Simulation summary

## Cs8Hf4SbF21 (P3m1)
r2SCAN results
density: 5.04 g/cm³
energy above competing phases: 43 meV/atom
cohesive energy: 4.97 eV/atom

## RhBO3 (C2/c)
GW (G₀W₀@r2SCAN) results
calculated band gap: 2.53 eV

## chalcopyrite MnSiP<sub>2</sub>
r2SCAN+rVV10 results
largest atomic moment: 3.91 μB
magnetisation: 0.00 T
lead of parallel spins over the best other order: -212 meV per magnetic atom

## CeAc2O4F2 (P-3m1)
r2SCAN+rVV10 results
density: 8.00 g/cm³
energy above competing phases: 53 meV/atom
cohesive energy: 6.79 eV/atom

## CsHg<sub>2</sub>AsI<sub>2</sub> (P-4m2)
r2SCAN+rVV10 results
density-of-states mass of the electrons: 0.13 mₑ
electron mass in the lightest direction: 0.11 mₑ
electron mass in the heaviest direction: 0.20 mₑ
electrons' distance to the next band at their edge: 1.75 eV
density-of-states mass of the holes: 2.77 mₑ
hole mass in the lightest direction: 0.85 mₑ

## intermetallic SrMg<sub>5</sub>Sn<sub>3</sub> (P4/mmm)
r2SCAN results
density: 4.04 g/cm³
cohesive energy: 2.56 eV/atom
states at Fermi level: 0.263 per eV per atom

## potassium mercury cadmium antimonide (K<sub>2</sub>HgCdSb<sub>2</sub>) (P-4m2)
r2SCANh results
net magnetic moment: 0.00 μB/atom

## Cs2TlScI6 (Fm-3m)
r2SCAN results
formation energy: -1.45 eV/atom

## ICl3 (P-1)
r2SCAN results
electronic permittivity: 4.01

## rubidium potassium tantalum oxide (RbKTa<sub>2</sub>O<sub>6</sub>) (P4/mmm)
r2SCAN results
net magnetic moment: 0.00 μB/atom

## lithium scandium magnesium antimonide (LiScMgSb<sub>2</sub>) (P3m1)
r2SCAN, of the electrons alone, at long wavelengths results
refractive index: 3.770
birefringence: 0.203

## TlPbLuF6 (F-43m)
r2SCAN results
volume: 21.0 Å³/atom

## barium copper bromide (BaCuBr<sub>3</sub>) (Cc)
r2SCAN+rVV10 results
largest coupling of a longitudinal thickness vibration: 1.2 %
largest longitudinal piezoelectric strain coefficient: 5.6 pC/N
largest longitudinal piezoelectric stress coefficient: 0.18 C/m²
largest longitudinal piezoelectric voltage coefficient: 82.4 mV m/N
hydrostatic piezoelectric coefficient: 4.1 pC/N
largest piezoelectric shear coefficient: 13.9 pC/N

## Cs2HfF6 (P-3m1)
r2SCAN results
electronic permittivity: 2.23
lowest optical vibration: 56 cm⁻¹
highest vibration at Γ, with the longitudinal shift: 581 cm⁻¹
largest principal refractive index: 1.50
largest principal Born charge of Hf: 4.50 e

## tantalum boride (TaB) (I4<sub>1</sub>/amd)
PBEsol, fully quasi-harmonic results
mean linear thermal expansion at 300 K in the full quasi-harmonic approximation by PBEsol: 5.1 10⁻⁶/K

## Ba2LuSbO6 (Fm-3m), carriers: electrons
HSE06 with spin-orbit coupling where it matters results
mean electron effective mass: 0.36 m_e

## thorium tantalum nitride (ThTaN<sub>3</sub>) (R3c)
at 0 K, r2SCAN results
largest clamped Pockels coefficient r: 14.83 pm/V
largest clamped n³r: 467.3 pm/V
clamped n³r over the permittivity along the field in the best direction: 7.06 pm/V

## intermetallic HoMgSn (I4/mmm)
r2SCAN results
plasma energy in r2SCAN: 3.22 eV
resistivity at 300 K of a square wire 8 nm wide in r2SCAN: 42.0 μΩ cm
phonon-limited resistivity at 77 K by Ziman's formula in r2SCAN: 4.30 μΩ cm
rise of the phonon-limited resistivity with temperature at 300 K: 0.354 % per K
Drude lifetime of the electrons at 300 K in r2SCAN: 19.3 fs
ratio of the highest to the lowest resistivity by direction in r2SCAN: 2.42

## Zn(OH)F (R3m)
r2SCAN+rVV10 results
density: 4.22 g/cm³
energy above competing phases: 28 meV/atom
cohesive energy: 3.76 eV/atom

## intermetallic LiPdAl<sub>2</sub> (Fm-3m)
r2SCAN results
width of the clear window above the lowest plasmon: 0.00 eV
width of the hyperbolic range of photon energy: 0.00 eV
chroma C*: 27
lightness L*: 57
redness a*: 8
yellowness b*: -26

## barium niobium oxide (BaNb<sub>7</sub>O<sub>9</sub>) (P4/mmm)
r2SCAN, from the optical spectrum results
plasma energy of the free electrons: 2.96 eV

## rubidium niobium molybdenum oxide (RbNbMoO<sub>6</sub>) (Cc)
r2SCAN results
density: 4.30 g/cm³
energy above competing phases: -7 meV/atom
cohesive energy: 5.82 eV/atom

## Ge2TeI2 (R3m)
r2SCAN+rVV10 results
lowest optical vibration at Γ: 47 cm⁻¹
highest vibration at Γ, with the longitudinal shift: 186 cm⁻¹
mean frequency of the polar vibrations: 70 cm⁻¹

## alpha-TeO2 (P41212)
r2SCAN+rVV10 results
lowest optical vibration at Γ: 58 cm⁻¹
highest vibration at Γ, with the longitudinal shift: 800 cm⁻¹
least principal static permittivity: 20.78